Computed values

Task: estimate the HSE12 result for AlGa6N7 (space group R3m, rhombohedral).
Answer: theoretical widest gap near the Fermi level 3.678 eV and theoretical gap between filled and empty levels 3.678 eV

Task: estimate the HSE06 result for neutral antisite As on the In sublattice (site 2 of 3) in Al3In3PAs5 (space group P1, triclinic) (cell size N_atoms = 36).
Answer: theoretical widest gap near the Fermi level 1.075 eV and theoretical gap between filled and empty levels 1.075 eV

As measured, undoped ZnCu2SiTe4 (stannite, I-42m) has a band gap of 1.47 eV (300 K, direct).
Task: estimate the AK13 result for a Ni-for-Zn substitution in stannite ZnCu2SiTe4 (space group I-42m, tetragonal) (site fraction 1/4) (remark: doubtful: the moment doesn't fit the electron count, so bands are partly filled on this k-mesh).
Answer: theoretical widest gap near the Fermi level 0.333 eV and theoretical gap between filled and empty levels 0.000 eV

In the lab, undoped SiSe2 (phase not stated) shows a band gap of 2.4 eV.
Q: What does BEEF-vdW give for a Mn-for-Si substitution in orthorhombic SiSe2 (space group Ibam, orthorhombic) (site fraction 1/12) (remark: doubtful: it relaxed to a cell whose proportions differ from the given one's by over 8%)?
A: The theoretical widest gap near the Fermi level is 0.637 eV and the theoretical gap between filled and empty levels is 0.637 eV.

Task: estimate the r2SCAN+rVV10 result for an I-for-Se substitution (site 2 of 2) in Pb6SSe2Te3 (space group P3m1, trigonal) (site fraction 1/8).
Answer: theoretical widest gap near the Fermi level 0.628 eV and theoretical gap between filled and empty levels 0.000 eV

Q: What does r2SCAN+rVV10 give for Sb substituting for As in BaCuAs (space group I41md) (1 in 10)?
A: The theoretical widest gap near the Fermi level is 0.240 eV and the theoretical gap between filled and empty levels is 0.240 eV.

Q: What does r2SCAN+D4 give for neutral antisite P on the As sublattice (site 1 of 3) in Al7P2As5 (space group Imm2, orthorhombic) (cell size N_atoms = 28)?
A: The theoretical widest gap near the Fermi level is 1.721 eV and the theoretical gap between filled and empty levels is 1.721 eV.

Q: What does HSE06 give for a neutral vacancy on the O sublattice (site 5 of 6) in ZrHf3O8 (space group Amm2, orthorhombic) (cell size N_atoms = 24)?
A: The theoretical widest gap near the Fermi level is 3.431 eV and the theoretical gap between filled and empty levels is 2.251 eV.